First-principles data

Calculations on ordered InTe0.25Se0.5S0.25 (#6) with r²SCANh yield a calculated band gap of 1.34 eV.

Calculations on Mg4S3Te (P-4m2) with WC yield a calculated band gap of 1.57 eV.